First-principles data

Ti5Sn3O (#193) by r²SCAN -> average QTAIM atomic volume of Ti 11.7 Å^3, average QTAIM atomic volume of Sn 26.8 Å^3, average QTAIM atomic volume of O 10.9 Å^3
Rb2KZnCl5 (I4/mcm) by r²SCAN+rVV10 -> average QTAIM atomic volume of Rb 26.0 Å^3, average QTAIM atomic volume of K 23.8 Å^3, average QTAIM atomic volume of Zn 12.2 Å^3, average QTAIM atomic volume of Cl 34.0 Å^3